4H-carborundum (space group P6₃mc, No. 186), zinc substitutional on silicon, 4H polytype, hexagonal (h) Si site, charge -1, 1 unpaired electron
functional: r2SCAN
remark: rough, as its electronic state depends on the k-points
minimum zinc–carbon separation r_min: 2.00 Å
bond-stretching force constant k between Zn and its nearest C neighbor: 7.4 eV/Å²
interatomic distance r(Zn–C) to the 2nd through 3rd closest C atoms: 2.01 Å
k_stretch(Zn–C) for the 2nd–3rd closest C atoms to Zn: 6.5 eV/Å²
4th shortest Zn–C interatomic distance: 2.13 Å
bond-stretching force constant k between Zn and its 4th closest C atom: 2.0 eV/Å²